Simulation summary

[rev-vdW-DF2] orthorhombic AlCuSe2 in Amm2, orthorhombic, 2D form, thickness 1 layer: calculated energy gap = 0.00 eV [experiment: bulk AlCuSe2 (chalcopyrite, I-42d): band gap 2.7 eV (direct)]